{"compound": "orthorhombic PtSi(011) slab", "method": "r²SCAN", "WF [eV]": 4.97, "measured": "PtSi (Pnma): work function 5.4 eV (300 K)"}
{"compound": "Lu1 Pt2 Si1(201) slab", "space_group": "Pnma", "method": "r²SCAN", "WF [eV]": 4.28}